Calculated properties

CaTa4O11 (P6322), free holes | r2SCAN + spin-orbit coupling | Seebeck coefficient (1e+18 cm⁻³ doping, 900 K): 797 μV K⁻¹ | Seebeck coefficient (1e+19 cm⁻³ doping, 900 K): 599 μV K⁻¹ | Seebeck coefficient (1e+20 cm⁻³ doping, 900 K): 402 μV K⁻¹ | Seebeck coefficient (1e+21 cm⁻³ doping, 900 K): 216 μV K⁻¹
BiInSeS2 (P21/m), free holes | HSE06 + spin-orbit coupling | Seebeck coefficient (1e+18 cm⁻³ doping, 900 K): 770 μV K⁻¹ | Seebeck coefficient (1e+19 cm⁻³ doping, 900 K): 583 μV K⁻¹ | Seebeck coefficient (1e+20 cm⁻³ doping, 900 K): 385 μV K⁻¹ | Seebeck coefficient (1e+21 cm⁻³ doping, 900 K): 188 μV K⁻¹
Ca5MgSe6 (C2/m), electron transport | HSE06 + spin-orbit coupling | Seebeck coefficient (1e+18 cm⁻³ doping, 900 K): -631 μV K⁻¹ | Seebeck coefficient (1e+19 cm⁻³ doping, 900 K): -433 μV K⁻¹ | Seebeck coefficient (1e+20 cm⁻³ doping, 900 K): -240 μV K⁻¹ | Seebeck coefficient (1e+21 cm⁻³ doping, 900 K): -78 μV K⁻¹
Cs2Au2SnS4 (Fddd), electron transport | HSE06 + spin-orbit coupling | Seebeck coefficient (1e+18 cm⁻³ doping, 900 K): -547 μV K⁻¹ | Seebeck coefficient (1e+19 cm⁻³ doping, 900 K): -352 μV K⁻¹ | Seebeck coefficient (1e+20 cm⁻³ doping, 900 K): -181 μV K⁻¹ | Seebeck coefficient (1e+21 cm⁻³ doping, 900 K): -68 μV K⁻¹
strontium tellurate (Pbcn), electron transport | r2SCAN + spin-orbit coupling | Seebeck coefficient (1e+18 cm⁻³ doping, 900 K): -565 μV K⁻¹ | Seebeck coefficient (1e+19 cm⁻³ doping, 900 K): -368 μV K⁻¹ | Seebeck coefficient (1e+20 cm⁻³ doping, 900 K): -182 μV K⁻¹ | Seebeck coefficient (1e+21 cm⁻³ doping, 900 K): -53 μV K⁻¹
HfZr2Pd4Sb4 (I-42m), electron transport | r2SCAN + spin-orbit coupling (remark: The undoped crystal's own electrons and holes change the coefficient by 10 μV/K or more up to 10¹⁸ per cm³ at 600 K and up to 10¹⁹ at 900 K, and the second set's often at heavier doping and lower temperature too. Those values hang on the gap, and on giving electrons and holes the same relaxation time. HSE06 gives these bands a gap of 0.77 eV) | Seebeck coefficient (1e+18 cm⁻³ doping, 900 K): -145 μV K⁻¹ | Seebeck coefficient (1e+19 cm⁻³ doping, 900 K): -421 μV K⁻¹ | Seebeck coefficient (1e+20 cm⁻³ doping, 900 K): -302 μV K⁻¹ | Seebeck coefficient (1e+21 cm⁻³ doping, 900 K): -138 μV K⁻¹
alpha-sodium hydroxide (Cmcm), free holes | r2SCAN + spin-orbit coupling | Seebeck coefficient (1e+18 cm⁻³ doping, 900 K): 883 μV K⁻¹ | Seebeck coefficient (1e+19 cm⁻³ doping, 900 K): 685 μV K⁻¹ | Seebeck coefficient (1e+20 cm⁻³ doping, 900 K): 487 μV K⁻¹ | Seebeck coefficient (1e+21 cm⁻³ doping, 900 K): 291 μV K⁻¹
chalcopyrite copper gallium selenide, free holes | HSE06 + spin-orbit coupling | Seebeck coefficient (1e+18 cm⁻³ doping, 900 K): 682 μV K⁻¹ | Seebeck coefficient (1e+19 cm⁻³ doping, 900 K): 485 μV K⁻¹ | Seebeck coefficient (1e+20 cm⁻³ doping, 900 K): 296 μV K⁻¹ | Seebeck coefficient (1e+21 cm⁻³ doping, 900 K): 140 μV K⁻¹